Simulation summary

PBE+D3(BJ) gives HfPtS2Se2 (P3m1) (+2% [1-100] uniaxial strain) (remark: doubtful: the gap is so narrow that the bands may be inverted) a me* of 0.49 m_e. TPSS gives the barium calcium zirconium oxide BaCaZr2O6 (Amm2) a me* of 0.74 m_e. DFT-PBEsol predicts that the magnesium zinc oxide Mg2ZnO3 (P-3m1) (+0.5% isotropic strain within the (11-20) plane) has a me* of 0.30 m_e. rev-vdW-DF2 predicts that BGaN2 (P-62m) has a me* of 0.40 m_e. DFT-PBEsol gives intermetallic RbMgBi (P4/nmm) a me* of 0.06 m_e. DFT-r2SCAN gives Al2O6SbSc (R3) a me* of 0.80 m_e. DFT (LDA) predicts that a 2D form of tin magnesium oxide SnMgO2 (remark: doubtful: it relaxed to a cell whose proportions differ from the given one's by over 8%) has a me* of 0.73 m_e. PBE+D3(BJ) predicts that the tantalum vanadium oxide TaVO5 (P2_1/m) (+3.6% [100]/[010] shear strain) (remark: doubtful: the cells may differ in a second way, such as a distortion that only some of them made, so their differences needn't come from the stated change) has a me* of 1.76 m_e. DFT-r2SCAN predicts that AsBiS6SnTl2 (P3) (using the K2BiAsSnS6 cell parameters) has a me* of 0.42 m_e. r2SCAN+D3(BJ)-ATM gives La2O7Si2 (P2_1/m) a me* of 0.86 m_e. DFT-PBEsol gives hexagonal Gd2O3 (P-3m1) (remark: doubtful) a me* of 3.14 m_e. GFN1-xTB (tight binding) predicts that β-N4Si3 (P6_3/m) (+1% biaxial (0001) strain at constant perpendicular cell length) has a me* of 1.25 m_e. In experiments on N4Si3 (amorphous), the electron mass is 0.5 m_e (film, approximate value). DFT-PBEsol gives the lithium silver chloride LiAgCl2 (R-3m) (-2% [0001] uniaxial strain) a me* of 0.37 m_e. DFT-PBE predicts that the lanthanum yttrium lutetium oxide La2Y3LuO9 (Cm) (-3% biaxial (100) strain at constant perpendicular cell length) has a me* of 1.11 m_e. DFT-r2SCAN gives a sheet of GaSe (+0.5% uniaxial strain along a shortest lattice vector) a me* of 0.17 m_e. PBE+D4 gives the gallium aluminum arsenide GaAl5As6 (Pmm2) (+3% biaxial (001) strain at constant perpendicular cell length) a me* of 0.07 m_e.